Computed values

[DFT-r2SCAN] Mg2Ag5Ga2 in C2/c: field gradient Vzz (Mg) = -1.09 ×10²¹ V/m², field gradient's asymmetry (Mg) = 0.77, quadrupole coupling size (Mg) = 5.24 MHz, highest NQR line (Mg) = 1.44 MHz, field gradient Vzz (Ga) = 5.60 ×10²¹ V/m², field gradient's asymmetry (Ga) = 0.51
[r2SCAN+rVV10] C4H7CdIN2OS2 in P21/c: field gradient Vzz (I) = -22.0 ×10²¹ V/m², field gradient's asymmetry (I) = 0.35, quadrupole coupling size (I) = 365 MHz, highest NQR line (I) = 107 MHz